Compound  Symmetry  Case  Theory  Remark  Result
rhombohedral Cu5Ag2  R-3m  (11-20) surface plane, 4.0 Å slab  LDA  doubtful: it includes the strain energy of another functional's geometry  surface formation energy 1.6 J m⁻²
hexagonal VWTa2S8  P-6m2  point defect Br_S (site 4 of 4), 1 of 24 replaced  r²SCAN+D3(BJ)  -  cell parameter a 3.257 Å; unit cell dimension c 24.27 Å; average distance from the dopant site to its 3 nearest neighbors 2.626 Å; relative change in mean atomic volume -0.368 %